First-principles data

PdNiGeSi (Pmm2), (110) surface, 7.1 Å film | PBEsol | density of states within about 0.2 eV of the Fermi level: 0.404 states/eV per atom
LaPd2As2 (I4/mmm) | RPBE | density of states within about 0.2 eV of the Fermi level: 0.306 states/eV per atom
MoTi2Si6 (C222), (001) face, 6.5-Å-thick slab | LDA | density of states within about 0.2 eV of the Fermi level: 0.896 states/eV per atom
KZn2Ga2 (P4/nmm), (100) surface, 4.4 Å film | LDA | density of states within about 0.2 eV of the Fermi level: 0.413 states/eV per atom
TiSi (Cmmm), (010) surface, 8.3 Å film | LDA (VWN) | density of states within about 0.2 eV of the Fermi level: 0.862 states/eV per atom
LaNi2As2 (P4/nmm), (100) surface, 6.3 Å film | PBEsol | density of states within about 0.2 eV of the Fermi level: 0.632 states/eV per atom
MoTiC (I-4m2), (100) face, 6.3-Å-thick slab | LDA | density of states within about 0.2 eV of the Fermi level: 0.786 states/eV per atom
Ag (Fm-3m), (001) face, 8.2-Å-thick slab | SCC-DFTB (tight binding) | density of states within about 0.2 eV of the Fermi level: 0.279 states/eV per atom
AlPtCo2 (Pmmm) | revPBE | density of states within about 0.2 eV of the Fermi level: 1.178 states/eV per atom | mean Fermi velocity: 2.293 10⁵ m/s | spin polarisation near the Fermi level: -66.95 % | largest spin moment on one atom: 1.229 μB
AlMgB4 (Immm), (100) face, 7.6-Å-thick slab | LDA | density of states within about 0.2 eV of the Fermi level: 0.283 states/eV per atom
ZrPtGe2 (Pmn21), (100) surface, 8.2 Å film | MS2 | density of states within about 0.2 eV of the Fermi level: 0.506 states/eV per atom
CdCu2Li (P63/mmc), (10-10) face, 3.7-Å-thick slab | PBEsol | density of states within about 0.2 eV of the Fermi level: 0.289 states/eV per atom